Within HSE, Nb3Te [Pm-3n] is found to have an E$_f$ of -0.3 eV atom⁻¹.
K$_2$AcLaS$_4$ [P2/m] was studied in r²SCAN+D3(BJ), where its E$_f$ equals -2.3 eV atom⁻¹.
Within MACE-MPA-0 (machine-learned potential), Hf$_4$CuC$_2$S [P$\bar{6}$m2] is found to have an E$_f$ of -0.9 eV atom⁻¹.
Within PET-OMAD-S (machine-learned potential), Nb$_2$BSb [P6$_3$/mmc] is found to have an E$_f$ of -0.5 eV atom⁻¹.